First-principles data

* Cd₄MgSeTe₄ (No. 119): HSE06 lowest optical phonon at the zone centre (negative if imaginary) 31.30 cm⁻¹
* CdZn₄O₅ (No. 160), +2% biaxial strain in the (0001) plane: r2SCAN lowest optical phonon at the zone centre (negative if imaginary) 39.21 cm⁻¹
* HfZnGa2 (P4/mmm): PBEsol lowest optical phonon at the zone centre (negative if imaginary) 117.5 cm⁻¹, resistivity from phonons at 300 K (in the basal plane) 8.783 μΩ cm, resistivity from phonons at 300 K (along c) 7.835 μΩ cm, electron-phonon coupling constant λ 0.282, electrons' mean free path at 300 K 15.68 nm
* Hg₂SnSiP₄ (No. 82): PET-OMat-S (machine-learned potential) lowest optical phonon at the zone centre (negative if imaginary) 36.71 cm⁻¹
* InPS₃Se (No. 1): PBEsol lowest optical phonon at the zone centre (negative if imaginary) 61.72 cm⁻¹, mean electronic relative permittivity 6.463, long-wavelength refractive index (mean over directions) 2.542
* Rb₃CrO₃F₃ (No. 146): CHGNet 0.3.0+D3(BJ) (machine-learned potential) lowest optical phonon at the zone centre (negative if imaginary) 49.64 cm⁻¹
* Cd₂AsBr (No. 122): HSE06 lowest optical phonon at the zone centre (negative if imaginary) 27.61 cm⁻¹
* Rb₂Zn₂AsSb (No. 187): GAM lowest optical phonon at the zone centre (negative if imaginary) 35.95 cm⁻¹
* TiTa₃Nb₂C₆ (No. 156): PBEsol lowest optical phonon at the zone centre (negative if imaginary) 88.38 cm⁻¹, resistivity from phonons at 300 K (in the basal plane) 18.82 μΩ cm, resistivity from phonons at 300 K (along c) 19.33 μΩ cm, electron-phonon coupling constant λ 0.678, electrons' mean free path at 300 K 4.680 nm
* Zn₃InGaSe₆ (No. 160): MACE-MPA-0 (machine-learned potential) lowest optical phonon at the zone centre (negative if imaginary) 12.00 cm⁻¹
* RbAgAsCl₆ (No. 5): r2SCAN lowest optical phonon at the zone centre (negative if imaginary) 23.77 cm⁻¹
* GdScO2 (R-3m): MACE-MPA-0 (machine-learned potential) lowest optical phonon at the zone centre (negative if imaginary) 120.2 cm⁻¹
* Cd₄STe₃ (No. 160): r2SCAN lowest optical phonon at the zone centre (negative if imaginary) 23.87 cm⁻¹, mean lattice thermal conductivity at 300 K 3.492 W/(m K), lattice thermal conductivity across the c axis at 300 K 3.645 W/(m K), mean lattice thermal conductivity at 300 K with a single isotope of each element 3.529 W/(m K)
* Y₃IrCu₂Al₃ (No. 189): PET-OMat-S (machine-learned potential) lowest optical phonon at the zone centre (negative if imaginary) 93.57 cm⁻¹
* FeCo₄Ni (No. 156): r2SCAN lowest optical phonon at the zone centre (negative if imaginary) -62.29 cm⁻¹
* rock-salt InSe, +2% uniaxial strain along [001]: LDA lowest optical phonon at the zone centre (negative if imaginary) 75.40 cm⁻¹
* RbRhSe2 (R-3m): MACE-MPA-0 (machine-learned potential) lowest optical phonon at the zone centre (negative if imaginary) 68.25 cm⁻¹
* SrCoO₆Br (No. 149), on the lattice of SrCoO6I: PBEsol lowest optical phonon at the zone centre (negative if imaginary) 113.1 cm⁻¹
* CsInBr₂ (No. 166): PBEsol lowest optical phonon at the zone centre (negative if imaginary) 34.04 cm⁻¹, mean electronic relative permittivity 3.803, long-wavelength refractive index (mean over directions) 1.950, birefringence (extraordinary less ordinary index) -0.096
* Ni₂In₃ (No. 164): PBEsol lowest optical phonon at the zone centre (negative if imaginary) 111.2 cm⁻¹
* Ga₄AlP₄As (No. 119): GFN1-xTB (tight binding) lowest optical phonon at the zone centre (negative if imaginary) 61.60 cm⁻¹
* In₃GaP₄ (No. 115): PBEsol lowest optical phonon at the zone centre (negative if imaginary) 58.51 cm⁻¹, mean lattice thermal conductivity at 300 K 36.29 W/(m K), lattice thermal conductivity across the c axis at 300 K 38.55 W/(m K), lattice thermal conductivity along the c axis at 300 K 31.79 W/(m K), mean lattice thermal conductivity at 300 K with a single isotope of each element 36.92 W/(m K)
* MoNi5 (P-62m): HSE06 lowest optical phonon at the zone centre (negative if imaginary) 130.4 cm⁻¹
* Nb3Cu (Cmmm): rev-vdW-DF2 lowest optical phonon at the zone centre (negative if imaginary) 87.13 cm⁻¹